Simulation summary

Within hybrid DFT (HSE06), an Au dopant on a Sn site in rutile O2Sn in P42/mnm (net spin 1 μB at charge 0 and 2 μB at charge -1) (remark: the spin is unsure; such values missed their lab check) is found to have a relaxation energy (charge 0, from the geometry of charge -1) of 1.01 eV, a Huang Rhys factor (charge 0, from the geometry of charge -1) of 19, an effective phonon energy (charge 0, along the 0/-1 configuration coordinate) of 48 meV, a relaxation energy (charge -1, from the geometry of charge 0) of 1.11 eV, a Huang Rhys factor (charge -1, from the geometry of charge 0) of 22 and an effective phonon energy (charge -1, along the 0/-1 configuration coordinate) of 45 meV.
A Zn atom (bonded to 4 O; 3.83 Å from the defect) at interstitial H (charge -1; as a hydroxyl; nearest metals Zn at 2.3 Å, Zn at 2.4 Å, Ga at 2.7 Å, Zn at 2.9 Å and Ga at 3.0 Å) in amorphous multicomponent oxide with In, Ga and Zn cations in a mole ratio of 2:1:3 was studied in DFT (r2SCAN) (remark: such values missed their lab check; a learned potential made the glass; it may ionize in a larger cell; metals trap two of the electrons, and in HSE06 such forms are almost never as stable as charge +1; the sign means little, as η is near 1), where its quadrupole coupling C_Q of ⁶⁷Zn equals -23.1 MHz and its field-gradient asymmetry η equals 0.96.